Simulation summary

Formula  Case  Method  Remark  Result
alpha-cristobalite SiO<sub>2</sub>(101) with 4.9 surface hydroxyls per nm² present as single silanols  reaction O-[C3H9Si]* + Ru(EtCp)2 → O-Ru(EtCp)* + [C3H9Si]EtCp (Ru(EtCp)2 = bis(ethylcyclopentadienyl)ruthenium) at a full inhibitor layer of (dimethylamino)trimethylsilane (bound by SiMe3(NMe2) + H* → SiC3H9* + C2H7N; 2.5 per nm²), less one molecule per cell,, cell footprint 1.63 nm², gas pressure set to 10 Pa  transition-state theory on rev-vdW-DF2//r²SCAN+rVV10  not checked against measurements; a higher saddle may lie on the way; from a constrained structure, not a true saddle; with estimated vibrations  decadic logarithm of the rate coefficient in s⁻¹ for reaction out of the adsorbed state at 250 °C -23.3
pristine W(110)  reaction Hf(NMe2)4 → Hf(NMe2)3* + NMe2* (Hf(NMe2)4 = tetrakis(dimethylamido)hafnium) at a full inhibitor layer of butanal (bound by butanal → C4H7O* + ½ H2; 4.0 per nm²), less one molecule per cell,, cell footprint 1.48 nm², gas pressure set to 10 Pa  transition-state theory on rev-vdW-DF2//r²SCAN+rVV10  not checked against measurements; with estimated vibrations  decadic logarithm of the rate coefficient in s⁻¹ for reaction out of the adsorbed state at 250 °C 3.8
OH-terminated amorphous Al<sub>2</sub>O<sub>3</sub> (7.2 OH nm⁻²)  reaction O-[C3H9Si]* + GaCl3 → O-GaCl2* + [C3H9Si]Cl at a full inhibitor layer of (dimethylamino)trimethylsilane (bound by SiMe3(NMe2) + H* → SiC3H9* + C2H7N; 2.7 per nm²), cell footprint 1.11 nm², gas pressure set to 10 Pa  transition-state theory on ωB97M-V//r²SCAN+rVV10  not checked against measurements; one patch of a glass that a learned potential made; the slab has a lower form; with estimated vibrations  decadic logarithm of the rate coefficient in s⁻¹ for reaction out of the adsorbed state at 250 °C -2.9
bare Ru(0001)  reaction MoO2Cl2 → MoOCl2* + O* at a full inhibitor layer of ethanol (bound by EtOH → C2H5O* + ½ H2; 5.7 per nm²), less one molecule per cell,, 1.57 nm² cell, gas at 10 Pa  transition-state theory on optB88-vdW//r²SCAN+rVV10  not checked against measurements; from a constrained structure, not a true saddle; the adsorbed precursor is ionized, so this holds only at about one per cell; the inhibitors move aside, over an unknown barrier; the rate leaves out the wait in a deeper state, so may be far too fast; the top may be a constrained point on the way into the layer; with estimated vibrations  decadic logarithm of the rate coefficient in s⁻¹ for reaction out of the adsorbed state at 400 °C 12.2
β-phase Si<sub>3</sub>N<sub>4</sub>(0001) covered by 6.0 OH and 6.0 NH per nm²  reaction O-H* + Mo(NtBu)2(NMe2)2 → O-Mo(NtBu)(NHtBu)(NMe2)2* (Mo(NtBu)2(NMe2)2 = bis(tert-butylimido)bis(dimethylamido)molybdenum), cell footprint 1.50 nm², gas pressure set to 10 Pa  transition-state theory on ωB97M-V//r²SCAN+rVV10  r2SCAN+rVV10 missed its lab check on sticking probabilities; a lower path may exist; the slab has a lower form; with estimated vibrations  decadic logarithm of the rate coefficient in s⁻¹ for reaction out of the adsorbed state at 250 °C 5.0
OH-terminated amorphous HfO<sub>2</sub> (6.7 OH nm⁻²)  reaction O-[C5H13O2Si]* + MoO2Cl2 → O-MoOCl2(O[C5H13O2Si])* at a full inhibitor layer of trimethoxy(propyl)silane (bound by Si(nPr)(OMe)3 + H* → SiC5H13O2* + CH4O; 2.5 per nm²), cell footprint 1.19 nm², gas pressure set to 10 Pa  transition-state theory on optB88-vdW//r²SCAN+rVV10  not checked against measurements; an unconfirmed saddle; one patch of a glass that a learned potential made; with estimated vibrations  decadic logarithm of the rate coefficient in s⁻¹ for reaction out of the adsorbed state at 400 °C 3.1
amorphous Si2N2O with 1.7 NH2, 3.4 OH and 3.4 NH per nm²  reaction N-H* + PH2(tBu) → N-PH(tBu)* + H2 (PH2(tBu) = (tert-butyl)phosphine), 1.18 nm² cell, gas at 10 Pa  transition-state theory on rev-vdW-DF2//r²SCAN+rVV10  this method missed its lab check on sticking probabilities; its edge-sharing tetrahedra may be unusually reactive; one patch of a glass that a learned potential made; the slab has a lower form; with estimated vibrations  decadic logarithm of the rate coefficient in s⁻¹ for reaction out of the adsorbed state at 250 °C -9.0
pristine Cu(111)  reaction SiH3(NiPr2) → C6H16NSi* + H* (by C-H scission; SiH3(NiPr2) = (diisopropylamino)silane) at a full inhibitor layer of butanethiol (bound by BuSH → C4H9S* + ½ H2; 6.1 per nm²), cell footprint 1.48 nm², gas pressure set to 10 Pa  transition-state theory on rev-vdW-DF2//r²SCAN+rVV10  not checked against measurements; a surface atom is drawn up, over an unknown barrier; from a constrained structure, not a true saddle; with estimated vibrations  decadic logarithm of the rate coefficient in s⁻¹ for reaction out of the adsorbed state at 250 °C -34.1
clean TiN(100)  reaction MoO2Br2 → MoO2Br* + Br* at a full inhibitor layer of butanethiol (bound by BuSH → C4H9S* + ½ H2; 5.6 per nm²), less one molecule per cell,, cell footprint 1.78 nm², gas pressure set to 10 Pa  transition-state theory on optB88-vdW//r²SCAN+rVV10  not checked against measurements; from a constrained structure, not a true saddle; its electronic state is in doubt; the inhibitors move aside, over an unknown barrier; the reference layer relaxed to a lower form; the top may be a constrained point on the way into the layer; with estimated vibrations  decadic logarithm of the rate coefficient in s⁻¹ for reaction out of the adsorbed state at 400 °C 8.1
a-MoO<sub>3</sub> with 4.1 OH/nm² (Mo native oxide model)  reaction Hf(OiPr)4 → Hf(OiPr)3* + OiPr* (Hf(OiPr)4 = tetraisopropoxohafnium), cell footprint 1.46 nm², gas pressure set to 10 Pa  transition-state theory on HSE06-D3(BJ)//r²SCAN+rVV10  r2SCAN+rVV10 missed its lab check on sticking probabilities; from a constrained structure, not a true saddle; includes a rearrangement of the surface; one patch of a glass that a learned potential made; with estimated vibrations  decadic logarithm of the rate coefficient in s⁻¹ for reaction out of the adsorbed state at 250 °C 8.0